Within DFT (PBEsol), Y3InIr4O14 in R-3m is found to have a shear sound speed (polycrystalline) of 3.178 km s⁻¹ and a θ<sub>D</sub> from elastic constants of 467.4 K.